Compound & System & Method & Remark & Result \\
\hline
Si_Hf point defect close to the interface of amorphous HfO2 on amorphous SiO2 & at a depth of 0.3 Å in amorphous HfO2 from interface 2, 7-fold coordinated by O & TASK & one site in one model; one charge is only metastable; the glass itself may hold the carrier; not converged with the cell's size; the same calculation in HSE06 missed its lab check & Fermi level above the amorphous HfO2 VBM at which charge states +1 and 0 have equal formation energy -0.05 eV \\
O_i point defect near the interface of a-HfO2 on a-Al2O3 & d = 1.7 Å from interface 1 into a-Al2O3, first shell: 2 Al / 1 Hf (charge +2), 3 Al (charge -2) & TASK & one site in one model; a metastable level in HSE06; its depth differs with its charge; the same calculation in HSE06 missed its lab check & Fermi level above the amorphous HfO2 VBM at which charge states 0 and -1 have equal formation energy 1.42 eV \\